DFT results

| formula | system | functional | remark | result |
|---|---|---|---|---|
| low quartz (SiO2) | H_{i}-Zr_{Si} complex, charge state -1 | r2SCAN | - | Bader partial charge q on one oxygen atom lying 3.7 Å from the defect center -1.62 e; Bader partial charge q on one silicon atom lying 3.9 Å from the defect center 3.22 e; Bader partial charge q on one silicon atom lying 4.2 Å from the defect center 3.22 e |
| a C dangling bond (backed by three Si) near the interface of SiO2 on the polar faces of 4H-SiC | 0.8 Å into the 4H-SiC from interface 2, the C face, (000-1), of 4H-SiC against SiO2, total charge 0, reaction: C• + H2 → C-H + H | r²SCAN+rVV10 | one path at one site in one model; the same calculation in HSE06 missed its lab check | initial-state energy on the reaction path, measured from the bare neutral dangling bond and isolated H2 -0.10 eV; ETS − E(DB⁰) − E(H2, gas) 0.54 eV; energy change from the isolated neutral dangling bond and gaseous H2 to the final state 0.10 eV; reaction energy for infinitely separated reactants and products 0.25 eV |
| hydroxylated monoclinic HfO2(-111), with 2.3 terminal OH and 2.3 bridging OH per nm² | C atom (in C8H20HfN2; bonded to 2 H, N and C; one of 4 alike) of the adsorbed product of the step O-H* + O-Hf(NEt2)3* → (O)2Hf(NEt2)2* + HNEt2 (earlier: Hf(NEt2)4 binds at O-H and loses NEt2 as HNEt2), coverage 0.76 per nm² | r²SCAN on r²SCAN+rVV10 geometries | the product may have lower forms | initial-state Bader charge of C (no core hole) 0.26 e; QTAIM charge of C in the presence of the core hole, including the hole's charge -0.76 e; increase in the adsorbate's Bader electron population with the core hole (an overestimate of the charge transfer) 0.16; CLS_max − CLS_min for C 1s over like atoms (initial state) 0.38 eV |
| NH2/NH-terminated β-Si3N4(0001) with 6.0 NH2 nm⁻² and 6.0 NH nm⁻² | Br atom (bonded to Br, and to N of the surface; accepting an H bond from N) of intact adsorbed Br2, adsorbed at a surface density of 0.67 × 10¹⁴ per cm² | r²SCAN on r²SCAN+rVV10 geometries | - | initial-state Bader charge of Br (no core hole) 0.03 e |
| Re substituting for Mo at the Σ9 (114)[1-10] symmetric tilt grain boundary in bcc Mo | coverage of 1 Re per 0.21 nm² of grain boundary, loaded in tension perpendicular to the boundary at 0 K without Poisson contraction, 36-site bicrystal supercell with a smallest lateral dimension of 4.5 Å and boundaries separated by 14 Å, strain referenced to the pristine bicrystal's length | r2SCAN | - | distance between the Mo-Mo neighbours that the load stretches most (at the highest stress) 4.10 Å; radius of the largest void, to the nearest nucleus (at the highest stress) 2.4 Å; largest lateral slip between neighbouring atoms (at the highest stress) 0.2 Å |
| isolated system of one neutral helium atom and one neutral bismuth atom | lowest electronic state found, unrestricted calculation | scalar-relativistic r²SCAN | - | excess of α over β electrons at an interatomic distance of 2.4 Å 3; excess of α over β electrons at an interatomic distance of 2.6 Å 3; excess of α over β electrons at an interatomic distance of 2.8 Å 3; excess of α over β electrons at an interatomic distance of 3 Å 3; excess of α over β electrons at an interatomic distance of 3.25 Å 3 |
| amorphous Ga-Zn mixed oxide with a molar Ga-to-Zn ratio of 1:5 | Ga atom (bonded to 4 O; 3.81 Å from the defect) at interstitial H (charge -1; as a hydroxyl; nearest metals Zn at 2.5 Å, Zn at 2.5 Å, Zn at 2.6 Å, Zn at 2.6 Å and Zn at 3.1 Å) | r2SCAN | such values missed their lab check; a learned potential made the glass; metals trap two of the electrons, and in HSE06 such forms are almost never as stable as charge +1; includes a lasting rearrangement of the glass | ⁷¹Ga quadrupole coupling constant (C_Q) 12.7 MHz; electric field gradient asymmetry parameter 0.70 |
| gas-phase reaction ZrCl4 + HF → ZrFCl3 + HCl | - | r²SCAN-D4//PBE0-D3(BJ) | not checked against measurements | reaction enthalpy change, ΔH_rxn (298 K) -24.7 kJ/mol |
| gallium- and molybdenum-doped TiO2 anatase (2 Ga and 1 Mo in place of titanium in 8 formula units) | lowest-energy configuration found, relaxed at zero stress, space group Cm, ideal anatase axes a ≤ b, single domain, clamped, 0 K | PBEsol | the same calculation in r2SCAN+rVV10 missed its lab check | dielectric constant along b between fields of ±1 MV/cm 45.3; ΔPb at 1 MV/cm (stiffer polarity) 3.85 μC/cm2; stored energy density U under an electric field of 1 MV/cm in the less polarizable sense along b 1.89 J/cm³; electric-field-induced polarisation under 1 MV/cm in the more polarisable sense of the b axis 4.00 μC/cm2; charged energy density for a b-axis field of 1 MV/cm with the dielectrically softer polarity 1.98 J/cm³ |
| gas-phase reaction WF6 + Si(OH)(CH3)(OSiH3)2 → W(OSi(CH3)(OSiH3)2)F5 + HF | second reactant: a molecular model of a silanol beside a methyl; surface modeled: a low-k organosilicate | PW6B95-D3(BJ)//ωB97X-D3(BJ) | not checked against measurements | enthalpy change from reactants to products at 298 K -30.2 kJ/mol |
| the reaction CH2CHC* → CHCHC* + H* on Si-terminated IrSi(011) (axes b < a < c) | - | optB88-vdW//rev-vdW-DF2 | the same calculation in rev-vdW-DF2 missed its lab check | activation barrier relative to the adsorbed reactant 0.94 eV |
| bare (111)-oriented iridium surface | surface Ir atom (bonded to 9 Ir, and to N of the adsorbate; 0.1 Å above the adsorbate-free surface's top heavy atom; one of 2 alike) beside the adsorbed product of the step N2H4 → NH2* + NH2* (N2H4 dissociates at its N-N bond), adsorbed at a surface density of 0.98 × 10¹⁴ per cm² | r²SCAN+rVV10 | the product may have lower forms | length of the shortest iridium–iridium bond 2.70 Å; longest Ir-Ir bond distance 2.77 Å; substrate–adsorbate bond distance d(Ir–N) 2.06 Å |